Crystal; Symmetry; Case; Method; Result
Ti3PbSr4O12; Cm, #8; partner: Ag(001); r2SCAN+rVV10; work of adhesion to Ag(001) (r2SCAN+rVV10) 1.35 J/m^2
HfGaZnN3; Cc, #9; partner: Ag(001); r2SCAN+rVV10; "work of adhesion to Ag(001) (r2SCAN+rVV10) 1.59 J/m^2; adhesion-to-cohesion ratio for contact with silver (001) at the r²SCAN-rVV10 level 0.62; interface energy with Ag(001) (r2SCAN+rVV10) 1.58 J/m^2"
TiPbCa2O6; Pmn21, #31; partner: Ag(001); r2SCAN+rVV10; work of adhesion to Ag(001) (r2SCAN+rVV10) 1.55 J/m^2
TiAlGaZnN4; Pc, #7; partner: Ag(001); r2SCAN+rVV10; "work of adhesion to Ag(001) (r2SCAN+rVV10) 1.12 J/m^2; adhesion-to-cohesion ratio for contact with silver (001) at the r²SCAN-rVV10 level 0.44"
La2Y2O7; C2/m, #12; partner: Ag(001); r2SCAN+rVV10; "work of adhesion to Ag(001) (r2SCAN+rVV10) 0.77 J/m^2; adhesion-to-cohesion ratio for contact with silver (001) at the r²SCAN-rVV10 level 0.30; interface energy with Ag(001) (r2SCAN+rVV10) 1.52 J/m^2"
Cu2GaAlS4; I-42m; partner: Ag(001); r2SCAN+rVV10; "work of adhesion to Ag(001) (r2SCAN+rVV10) 0.85 J/m^2; adhesion-to-cohesion ratio for contact with silver (001) at the r²SCAN-rVV10 level 0.33; interface energy with Ag(001) (r2SCAN+rVV10) 1.07 J/m^2"
lead metaantimonate (PbSb2O6); P-31m, #162; partner: Ag(001), face: (1 1 0); r2SCAN+rVV10; "work of adhesion to Ag(001) (r2SCAN+rVV10) 1.11 J/m^2; adhesion-to-cohesion ratio for contact with silver (001) at the r²SCAN-rVV10 level 0.43; interface energy with Ag(001) (r2SCAN+rVV10) 1.46 J/m^2"
sulfur(IV) oxide (SO2); Aea2, #41; -; r2SCAN+rVV10; "work of adhesion to Ag(001) (r2SCAN+rVV10) 0.35 J/m^2; interface energy with Ag(001) (r2SCAN+rVV10) 1.08 J/m^2; adhesion-to-cohesion ratio for contact with silver (001) at the r²SCAN-rVV10 level 0.14"
Hf2InBiO8; P2, #3; partner: Ag(001); r2SCAN+rVV10; "work of adhesion to Ag(001) (r2SCAN+rVV10) 1.71 J/m^2; adhesion-to-cohesion ratio for contact with silver (001) at the r²SCAN-rVV10 level 0.67"
Mg3S4; P-3m1, #164; partner: Ag(001); r2SCAN+rVV10; "work of adhesion to Ag(001) (r2SCAN+rVV10) 0.79 J/m^2; adhesion-to-cohesion ratio for contact with silver (001) at the r²SCAN-rVV10 level 0.31; interface energy with Ag(001) (r2SCAN+rVV10) 1.04 J/m^2"